Calculated properties

hexagonal BN, O–Mg complex (O_N–Mg_B), at the measured lattice, charge +1, spin 1/2, about Cs symmetry, nucleus: N with 3 B at 1.44 to 1.45 Å, 2.43 Å from the atom with the most spin, mean of 2 alike, the lower in isotropic coupling's size of 2 such
functional: HSE
isotropic part of the nitrogen-14 hyperfine tensor: 5.00 MHz
¹⁴N anisotropic hyperfine constant b (A∥ = a + 2b): 1.74 MHz
Voronoi spin population of the atom: 0.028 electrons
N_s↑ − N_s↓ in the atom's PAW sphere: 0.002 electrons
p-orbital spin population in the atom's PAW sphere: 0.022 electrons

beta-Si3N4, Mg–B complex (Mg_Si–B_Si), charge -2, spin 1/2, about Cs symmetry, nucleus: N with 1 B at 1.60 Å and 2 Si at 1.72 to 1.73 Å, 2.52 Å from the atom with the most spin, mean of 2 alike
functional: DD-PBE0 on HSE06 geometries
isotropic part of the nitrogen-14 hyperfine tensor: 7.51 MHz
¹⁴N anisotropic hyperfine constant b (A∥ = a + 2b): 2.13 MHz
¹⁴N nuclear quadrupole coupling constant: -2.56 MHz
Voronoi spin population of the atom: 0.035 electrons

wurtzite AlN (P63mc), Li on Al's site next to S on N's site, charge +1, spin 1, about Cs symmetry, nucleus: N with 4 Al at 1.87 to 1.90 Å, 2.91 Å from the atom with the most spin, mean of 2 alike
functional: r²SCAN on HSE06 geometries
remark: in a test radical the isotropic part was over 25% off the all-electron value
isotropic part of the nitrogen-14 hyperfine tensor: 1.35 MHz
¹⁴N anisotropic hyperfine constant b (A∥ = a + 2b): 1.06 MHz

wurtzite GaN (P6_3mc), Zn–In complex (Zn_Ga–In_Ga), charge 0, spin 1/2, about Cs symmetry, nucleus: N with 3 Ga at 1.94 to 1.95 Å and 1 Zn at 2.13 Å, with the most spin
functional: HSE
isotropic part of the nitrogen-14 hyperfine tensor: 19.5 MHz
¹⁴N anisotropic hyperfine constant b (A∥ = a + 2b): 22.4 MHz
¹⁴N nuclear quadrupole coupling constant: 3.00 MHz
asymmetry of the EFG tensor: 0.01
Voronoi spin population of the atom: 0.457 electrons
N_s↑ − N_s↓ in the atom's PAW sphere: 0.013 electrons

C-type Y2O3, Si–N complex (Si_Y–N_O), charge -1, spin 1/2, on the Y site with 6 O at a mean 2.28 Å, about C1 symmetry, nucleus: N with 1 Si at 1.74 Å and 3 Y at 2.41 to 2.47 Å, part of the defect, 4.38 Å from the atom with the most spin
functional: HSE
remark: this charge is never the stable one
isotropic part of the nitrogen-14 hyperfine tensor: 0.97 MHz
¹⁴N anisotropic hyperfine constant b (A∥ = a + 2b): 0.09 MHz
¹⁴N nuclear quadrupole coupling constant: 1.33 MHz
asymmetry of the EFG tensor: 0.27
Voronoi spin population of the atom: 0.001 electrons
p-orbital spin population in the atom's PAW sphere: 0.001 electrons